* Tb3Ni4Si4(103) surface (Immm), NM calculation: r²SCAN E_surf 1.6 J/m2
* Fe3NiH (Pm-3m): r²SCAN ρ 7.86 g cm⁻³, formation energy with respect to competing phases 80 meV per atom, E_coh per atom 4.17 eV per atom, DOS(E_F) 0.69 per eV per atom
* half-Heusler ScNiBi (F-43m): Boltzmann equation in r2SCAN+rVV10 off-diagonal fraction κ_OD/κ_L at 300 K (BTE, r2SCAN) 0.30 %, max/min LTC anisotropy at 300 K (DFT-r2SCAN + BTE) 1.00, minimum principal component of κ_ph(300 K) from the BTE at the r²SCAN level 12.04 W/m-K, mean ratio of phonon line width to phonon frequency at 300 K (DFT-BTE, r2SCAN) 0.49 %, average lattice thermal conductivity at 300 K from the Boltzmann transport equation with r2SCAN 12.04 W/m-K
* Mg2SbN3 (C2/m): G0W0 with spin-orbit coupling calculated E_gap 3.7 eV
* MgBeSn2P4 (I-4), (110) surface: r²SCAN E_surf 0.9 J/m2
* SrBi2O6 (P-31m): DD-r2SCANH with spin-orbit coupling calculated E_gap 3.7 eV; vs experiment: optical gap = 2.0 eV (diffuse reflectance)
* BaAlGe (P-6m2): r²SCAN V/N 28 Å³ per atom
* Cu3ZnV4O14 (P1), gap: HSE06, wavelength: 589, thickness: 500: r2SCAN+U with independent particles and HSE06's gap polarization-dependent absorption edge shift 0.09 eV, abs. coeff. (589 nm) 0.00 per μm, maximum theoretical power conversion efficiency (PCE) of a solar absorber layer 500 nm thick 0.7 %, ε_∞ (IPA) 4.24, V-number 18.5
* Mg2CdSe3 (Cmc21), temperature: 300: r²SCAN lattice thermal conductivity κ_L in the c direction at 300 K from the phonon BTE with the r2SCAN functional 6.68 W/m-K
* Mn5Fe5Si6 (Amm2): r²SCAN V/N 12 Å³ per atom
* Nb3Mo2 (I4/mmm): r2SCAN+rVV10 spin polarization of the current (negative for minority spin) 0.00 %, square root of the Fermi-surface average of v_F² 7.56 10⁵ m/s, minimum plasma energy ħω_p over all directions 6.47 eV, ρλ product 7.0 10⁻¹⁶ Ω m², (ρλ)_min (best transport axis) 6.3 10⁻¹⁶ Ω m², resistivity–mean free path product along the least favorable axis 9.2 10⁻¹⁶ Ω m²
* CdAs2O6 (P-31m): an optimally tuned hybrid with spin-orbit coupling calculated E_gap 5.0 eV